Computed values

r²SCAN+rVV10 shifted to the HSE06 gap predicts that Rb₃Ca₂Br₆F (I4/mmm) has a direct-transition absorption onset at α = 1 × 10⁴ cm⁻¹ of 5.57 eV, a theoretical energy difference ΔE (absorption onset minus band gap) of 0.16 eV, a direct-transition absorption onset at α = 10 × 10⁴ cm⁻¹ of 6.51 eV, an α_dir(589 nm) of 0.00 per μm and an ideal solar cell efficiency η (thickness L = 0.5 μm, direct absorption) of 0.0 %.
r²SCAN+rVV10 shifted to the HSE06 gap predicts that Rb2SiS4 (C2/m) has a direct-transition absorption onset at α = 1 × 10⁴ cm⁻¹ of 4.04 eV, a theoretical energy difference ΔE (absorption onset minus band gap) of 0.44 eV, a direct-transition absorption onset at α = 10 × 10⁴ cm⁻¹ of 4.22 eV, an α_dir(589 nm) of 0.00 per μm and an ideal solar cell efficiency η (thickness L = 0.5 μm, direct absorption) of 0.1 %.